Computed values

We ran r2SCAN meta-GGA on Sr2ZnIrO6 [I4/m] and found that its effective mass of electrons is 2.00 m_0. We ran r2SCAN+U+rVV10 on K3AgMnCl6 [R-3c, rhombohedral] and found that its effective mass of electrons is 0.49 m_0. When K2Cr2TiS6 [C2/m, monoclinic] is calculated with r2SCAN meta-GGA, the effective mass of electrons is 3.70 m_0. When Ba2ZrW2N6 [R-3m] is calculated with r2SCAN meta-GGA, the effective mass of electrons is 0.46 m_0. We ran r2SCAN meta-GGA on cubic SZO and found that its effective mass of electrons is 0.55 m_0. When Ba2SrIrO6 [Fm-3m, cubic] is calculated with r2SCAN meta-GGA, the effective mass of electrons is 1.10 m_0. When Cu3PdCl8 [C2/m] is calculated with r2SCAN+rVV10, the effective mass of electrons is 17.00 m_0. When CuAsSe2 [Pna21, orthorhombic] is calculated with r2SCAN meta-GGA, the effective mass of electrons is 0.72 m_0. We ran r2SCAN+rVV10 on C10H4ClNO2S2 [Pnma, orthorhombic] and found that its effective mass of electrons is 2.10 m_0. We ran r2SCAN meta-GGA on Cs4Mg2PbSn [Amm2, orthorhombic] and found that its effective mass of electrons is 0.31 m_0. When BaSrZnS3 [Pnma, orthorhombic] is calculated with r2SCAN+rVV10, the effective mass of electrons is 0.47 m_0. We ran r2SCAN+rVV10 on C10H12AgF4N2NbO3 [Cmme, orthorhombic] and found that its effective mass of electrons is 1.70 m_0.